Relaxed structures from a DFT study of the aqueous equilibrium [Ru(C5H7O2)(H2O)4]²⁺ ⇌ [Ru(C5H7O2)(OH)(H2O)3]⁺ + H⁺; ligand, in any protonation state: acetylacetonate

They can include metastable forms and fragments. Learned potentials proposed many of the starting structures.

A dissolved species (5 C, 14 H, 6 O and 1 Ru atoms, charge +1, doublet), relaxed in B3LYP-D4 in a continuum of water:
26
pbc="F F F"
Ru 1.224 0.569 0.197
C -1.145 -1.455 -2.714
C -0.715 -0.898 -1.386
O 0.401 -0.255 -1.411
C -1.517 -1.092 -0.248
C -1.287 -0.61 1.053
C -2.281 -0.886 2.145
O -0.267 0.084 1.419
H -0.362 -2.129 -3.097
H -1.246 -0.63 -3.438
H -2.095 -1.998 -2.645
H -2.432 -1.664 -0.395
H -3.125 -1.491 1.79
H -2.658 0.069 2.544
H -1.778 -1.409 2.974
O 0.233 2.403 -0.268
O 2.195 -1.054 0.574
O 2.803 1.212 -1.096
O 2.115 1.516 1.886
H -0.508 2.64 0.315
H -0.097 2.489 -1.178
H 2.128 -1.277 1.517
H 2.685 0.897 -2.01
H 3.685 0.902 -0.828
H 1.484 1.707 2.602
H 2.564 2.358 1.698

A dissolved species with 12 outer waters (5 C, 38 H, 18 O and 1 Ru atoms, charge +1, doublet), relaxed in B3LYP-D4 in a continuum of water:
62
pbc="F F F"
Ru -0.705 0.754 -0.036
C -2.613 -0.973 -3.466
C -2.367 -0.596 -2.034
O -1.318 0.14 -1.843
C -3.243 -1.041 -1.037
C -3.197 -0.751 0.342
C -4.254 -1.293 1.26
O -2.304 -0.03 0.91
H -1.763 -1.57 -3.835
H -2.66 -0.061 -4.082
H -3.539 -1.547 -3.587
H -4.073 -1.663 -1.37
H -5.023 -1.857 0.719
H -4.722 -0.461 1.809
H -3.777 -1.948 2.007
O -1.815 2.497 -0.324
O 0.327 -0.895 0.202
O 1.089 1.581 -0.899
O -0.152 1.503 1.834
H -2.384 2.724 0.453
H -1.397 3.319 -0.711
H -0.139 -1.553 0.765
H 0.97 2.212 -1.652
H 1.617 0.827 -1.282
H -0.184 0.819 2.555
H 0.773 1.858 1.84
O -0.688 -2.755 2.056
H -0.487 -2.092 2.748
H 0.108 -3.336 2.02
O 0.86 3.03 -3.207
H 1.709 3.385 -3.512
H 0.774 2.126 -3.617
O 3.783 -2.737 1.349
H 3.355 -1.889 1.649
H 4.501 -2.907 1.978
O 2.093 -0.729 -1.814
H 2.986 -1.085 -1.59
H 1.481 -1.059 -1.11
O 2.414 2.217 1.408
H 2.145 2.181 0.462
H 2.822 3.083 1.551
O 1.557 -4.367 1.756
H 2.38 -3.837 1.633
H 1.745 -4.949 2.508
O 4.529 -1.84 -1.153
H 5.231 -1.184 -1.028
H 4.349 -2.195 -0.248
O -3.369 2.441 1.887
H -2.967 2.809 2.689
H -3.097 1.502 1.879
O 0.543 0.433 -3.886
H -0.213 0.346 -3.263
H 1.26 -0.009 -3.386
O -0.732 4.573 -1.552
H -0.118 5.09 -1.009
H -0.165 4.102 -2.205
O 2.34 -0.571 1.959
H 1.642 -0.661 1.251
H 2.636 0.358 1.88
O 0.144 -0.514 3.597
H 0.243 -0.365 4.549
H 1.059 -0.587 3.229
